First-principles data

K4Cu2Te2S (C2/c) was studied in G0W0@r2SCAN, where its onset energy of fast electron-initiated impact ionization (G0W0) equals 6.5 eV, its hole energy at the onset of rapid impact ionization from G₀W₀ equals 9.8 eV, its G0W0 electron lifetime at 15 eV above the CBM equals 0.52 fs and its theoretical Eg (G0W0, as used in the ionization rates) equals 3.34 eV.